Calculations on BaTi11O20 (space group #2) with r²SCAN+U yield an E_hull of 0.0 meV per atom and a D_calc of 4.53 g/cc.
With DFT-r2SCAN, we obtain for CaPdAs (space group Pnma) a palladium 4d occupation number per atom of 9.4, a palladium 4d band centre (filled states only, Fermi level at zero) of -3.03 eV, an arsenic 4s occupation number per atom of 1.7, an arsenic 4s band centre (filled states only, Fermi level at zero) of -11.20 eV, an arsenic 4p occupation number per atom of 4.2 and an arsenic 4p band centre (filled states only, Fermi level at zero) of -3.06 eV.
With r²SCAN+rVV10 shifted to the HSE06 gap, we obtain for C13H13ClN2O2 (space group #4) a photon energy at which the direct absorption coefficient reaches 1 μm⁻¹ of 4.09 eV, a calculated onset energy in excess of the band gap Eg of 0.07 eV, a photon energy at which the direct absorption coefficient reaches 10 μm⁻¹ of 4.31 eV, a direct contribution to the absorption coefficient at 589 nm of 0.00 per μm and a photovoltaic efficiency limit of a 0.5 μm film from direct optical transitions of 0.0 %.
Calculations on Mg3In6Ga2 (space group #139) with DFT-r2SCAN yield a volume-normalized absorption cross section of a small nanosphere in water (400–700 nm) of 7.3 μm²/μm³ and a volume-normalized absorption cross section of a small nanosphere in water (700–1350 nm) of 2.7 μm²/μm³.
With DFT-r2SCAN, we obtain for MoMnAl2 (space group #99) a density of states at the Fermi level of 0.31 per eV per atom.
With DFT-HSE06, we obtain for Ba7AgGa5Se15 (space group #159) a calculated minimum vertical gap between the valence and conduction bands of 3.04 eV and a calculated E_gap with SO coupling of 2.92 eV.
With DFT-r2SCAN, we obtain for NaTl2AlF6 (space group R-3m) an electron DOS effective mass of 2.6 mₑ, a NC (300 K) of 1.1e+20 cm^-3, a gap to the next-higher conduction band of 0.34 eV, an effective mass of a hole (m*h) of 2.1 mₑ, a hole DOS mass mdh of 7.7 mₑ and a VB effective density of states at room temperature of 5.4e+20 cm^-3.
Calculations on TlIn5S6 (space group #11) with DFT-HSE06 yield a calculated bandgap of 1.65 eV.
With DFT-r2SCAN, we obtain for Cu3SbS4 (space group Pmn21) a ħω_p of 0.24 eV, an RMS Fermi velocity of 1.65 ×10⁵ m/s, a smallest intraband plasma frequency of 0.21 eV and a ħω_p (max) of 0.27 eV.
With DFT-r2SCAN, we obtain for Eu3NbO6 (space group #14) a mean Bader charge on europium atoms of 1.77 e, a mean Bader charge on niobium atoms of 2.83 e and a mean Bader charge on oxygen atoms of -1.36 e.
Calculations on Sr3Sn2 (space group #96) with DFT-r2SCAN yield a mean atoms-in-molecules (AIM) basin volume for Sr of 23.4 Å3 and a mean atoms-in-molecules (AIM) basin volume for Sn of 53.2 Å3.
Calculations on Ba2CuAu6Ga (space group #166) with DFT-r2SCAN yield a mean atoms-in-molecules (AIM) basin volume for Ba of 27.5 Å3, a mean atoms-in-molecules (AIM) basin volume for Cu of 13.3 Å3, a mean atoms-in-molecules (AIM) basin volume for Au of 26.6 Å3 and a mean atoms-in-molecules (AIM) basin volume for Ga of 12.8 Å3.